* Li3Nb2VO6 (space group No. 12): r2SCAN+U electron mass (along b) 0.83 m_e, electron mass (at 2° from c) 14 m_e
* Pb2HgF6 (space group Immm): r²SCAN electron mass (along a) 0.91 m_e, electron mass (along b) 1.6 m_e, electron mass (along c) 1.6 m_e
* Ni2CoTeO6 (space group No. 146): r2SCAN+U electron mass (in the ab plane) 0.41 m_e, electron mass (along c) 0.42 m_e
* K3HCl2 (space group No. 164): r2SCAN+rVV10 electron mass (in the ab plane) 0.53 m_e, electron mass (along c) 0.43 m_e
* C20H18Cr (space group P21/c): r2SCAN+rVV10 electron mass (along b) 21 m_e
* Sn2SeS3 (space group No. 31): r2SCAN+rVV10 electron mass (along a) 0.35 m_e, electron mass (along b) 0.37 m_e, electron mass (along c) 0.60 m_e
* TlAgF2 (space group Amm2): r²SCAN electron mass (along c) 0.26 m_e, electron mass (along a) 0.68 m_e, electron mass (along b) 0.73 m_e
* KTiBr3 (space group No. 1): r2SCAN+U+rVV10 electron mass (along a) 27 m_e